DFT results

We ran r2SCAN + SOC on LiNbAs2O7 [P1] and found that its spin splitting ΔEVB is 5 meV and its SOC-induced conduction-band spin splitting is 0.00 meV.
We ran r2SCAN+rVV10 on Sr3Pd4Sb4 [Immm] and found that its volume-normalized absorption cross section of a small nanosphere in water (400–700 nm) is 22 μm²/μm³ and its volume-normalized absorption cross section of a small nanosphere in water (700–1350 nm) is 11 μm²/μm³.
When SrLa4Pt4 [I4/m] is calculated with r²SCAN, the principal EFG component Vzz at the Sr site is 7.81 ×10²¹ V/m², the asymmetry parameter of the electric field gradient at Sr is 0.00, the magnitude of e²qQ/h at the Sr site is 57.6 MHz, the position of the highest-frequency peak in the strontium NQR spectrum is 9.60 MHz, the principal EFG component Vzz at the La site is 5.26 ×10²¹ V/m² and the asymmetry parameter of the electric field gradient at La is 0.09.
When Rb3VBr7 [Cm] is calculated with HSE, the maximum absolute site-projected moment within V spheres is 1.06 Bohr magnetons.
We ran r²SCAN on TaNb3Ru2 [Cmmm] and found that its ε″ (interband, 0.5 eV) is 93, its ε″ (interband, 0.75 eV) is 61, its ε″ (interband, 1 eV) is 56, its ε″ (interband, 1.25 eV) is 54, its ε″ (interband, 1.5 eV) is 49 and its ε″ (interband, 2 eV) is 41.
When Cs2ZrSe3 [Cmcm] is calculated with HSE, the calculated band gap is 2.14 eV.
We ran r²SCAN on ScTi2Pd9 [P4/mmm] and found that its reflectivity at 450 nm is 60 %, its reflectivity at 550 nm is 63 %, its reflectivity at 633 nm is 66 % and its reflectivity at 650 nm is 66 %.
We ran r²SCAN on Ta3RuAl2C [Fd-3m] and found that its volume-normalized absorption cross section of a small nanosphere in water (400–700 nm) is 14 μm²/μm³ and its volume-normalized absorption cross section of a small nanosphere in water (700–1350 nm) is 5.1 μm²/μm³.
We ran r²SCAN on DyAgSn [P6_3mc] and found that its electron occupation of the 5d subshell per dysprosium atom is 2.2, its occupied Dy 5d band center relative to the Fermi level is -2.60 eV, its electron occupation of the 4d subshell per silver atom is 9.7, its occupied Ag 4d band center relative to the Fermi level is -5.61 eV, its electron occupation of the 5s subshell per tin atom is 1.4 and its occupied Sn 5s band center relative to the Fermi level is -8.01 eV.
We ran r²SCAN on Hf2TiIr3 [Immm] and found that its mean ε2 over 800–2500 nm (interband only, no Drude term) is 30.
We ran r2SCAN+U shifted to the HSE06 gap on Li6Co2O7 [P-1] and found that its index of refraction at 589 nm for light polarized 20° from the c-axis is 2.48, its index of refraction at 589 nm along a principal axis tilted 49° from a is 2.65 and its n (λ = 589 nm, E at 47° to b) is 2.94.
When CaCu3Cr2Sb2O12 [Pn-3] is calculated with r2SCAN+U, the Cu atomic magnetic moment μ(Cu) is -0.68 Bohr magnetons, the Cr atomic magnetic moment μ(Cr) is 2.41 Bohr magnetons and the O atomic magnetic moment μ(O) is -0.06 Bohr magnetons.